amorphous SiO2 bearing 4.1 silicon-bound CH3 groups per square nanometer, C atom (in a molecule with no bond to the surface; bonded to 2 C and Si) of intact adsorbed SiPh(OMe)3, coverage 0.69 × 10¹⁴ cm⁻²
functional: HSE06 ΔSCF on r²SCAN+rVV10 geometries
remark: its lab check passed, but had no case like this; one small patch, and a learned potential made the glass
C 1s core-level binding energy (CLBE, from the surface's pre-adsorption vacuum level, aligned to one measured peak): 288.78 eV

pristine ruthenium (0001) substrate, C atom (bonded to 3 H and C; C-C 1.52 Å; one of 2 alike) of intact adsorbed AlEt3, coverage 0.99 × 10¹⁴ cm⁻²
functional: r²SCAN ΔSCF on r²SCAN+rVV10 geometries
remark: its lab check passed, but had no case like this; partly dissociated, with a bond stretched by over 18%
C 1s core-level binding energy (CLBE, Fermi-level reference, aligned to one measured peak): 284.35 eV

bare monoclinic HfO2(-111), C atom (in C6H16NSi; bonded to 3 H and C; one of 4 alike) of reacted SiH3(NiPr2) (split into C6H16NSi (on O) and H (on Hf)), coverage 0.76 per nm²
functional: r²SCAN ΔSCF on r²SCAN+rVV10 geometries
remark: its lab check passed, but had no case like this; other products may be lower
C 1s core-level binding energy (CLBE, from the surface's pre-adsorption vacuum level, aligned to one measured peak): 290.05 eV